First-principles data

At the DFT (r2SCAN) level, cubic PtAlSi in F4̄3m, cubic shows a volumetric mass density of 8.523 g/cm3, an average nearest-neighbor distance ⟨dNN⟩ of 2.511 angstrom, a unit cell dimension a of 5.798 angstrom and an average nearest-neighbor distance at the 4-coordinate Si site of 2.511 angstrom. At the rVV10 level, Hf2TiSe3S3 in P1 shows a volume of 23.3 Å³ per atom. According to DFT (PBEsol), monoclinic Ti₂SO₂ in C2, monoclinic (remark: doubtful: the cell and its end members may not have kept one structure) has a ΔH_mix relative to Ti₂O₃ (Immm) and Ti₂S₃ (Immm) of 190.7 meV per atom. At the PET-OMAD-S (machine-learned potential) level, Ga5N2As2Sb in R3m shows a volume of 18.8 Å³ per atom. According to PET-OMAD-S (machine-learned potential), rhombohedral Pb₃CdS₂Se₂ in R3m, rhombohedral (-3% uniaxial deformation along [112̄0]) has an E_strain of 3.371 meV per atom and a uniaxial stress (tension positive) of -1.446 GPa. According to DFT (PBEsol), cubic SrTl in Pm3̄m, cubic has a stiffness matrix element C44 of 26.53 GPa, an isotropic Poisson ratio (VRH) of 0.254, a polycrystalline longitudinal sound velocity of 2.678 km/s, a polycrystalline transverse sound velocity of 1.538 km/s and a ΘD (elastic) of 159.3 K. According to DFT (PBEsol), orthorhombic YCoSn₂ in Cmcm, orthorhombic has a formation energy of -0.53 eV atom⁻¹. According to DFT (PBEsol), rhombohedral Mn₄STe₃ in R3m, rhombohedral (remark: not the ground state) has a volume of 27.2 Å³ per atom. At the DFT (PBEsol) level, orthorhombic TaIr₅ in Cmmm, orthorhombic (biaxially strained by +1.5% in the (001) plane) (remark: without LO-TO splitting) shows an ω_max(Γ) of 197 1/cm. According to MACE-MPA-0 (machine-learned potential), orthorhombic LaCeIr₂Ga₆ in Amm2, orthorhombic has a volume of 19.9 Å³ per atom. At the DFT (PBEsol) level, orthorhombic TiWTaC₃ in Imm2, orthorhombic shows a bulk modulus B of 336 GPa. According to rev-vdW-DF2, orthorhombic ZnGeAs₂ (zinc germanium arsenide) in Pna2₁, orthorhombic (remark: doubtful: it includes the strain energy of another functional's geometry) has a formation energy of -0.11 eV atom⁻¹. Experiment gives ZnGeAs2 (I-42d) a formation enthalpy of -73.2 kJ/mol, or -0.19 eV/atom. At the MACE-MPA-0 (machine-learned potential) level, cubic MgHf₃O₄ in Pm3̄m, cubic shows a polycrystalline longitudinal sound velocity of 5.757 km/s, a polycrystalline transverse sound velocity of 1.935 km/s and a ΘD (elastic) of 292.9 K. At the hybrid DFT (HSE06) level, Cu2Au2Ag in C2/c shows a volume of 15.5 Å³ per atom. At the MS-PBEl level, PtIrAl2 in I-4m2 shows a formation energy of -0.81 eV atom⁻¹. According to PET-OMat-S (machine-learned potential), GaAl7N8 in Cmmm (+2% biaxial strain in the (001) plane) has an E_strain of 13.17 meV per atom and an average in-plane stress (σxx + σyy)/2 (tensile > 0) of 11.95 GPa.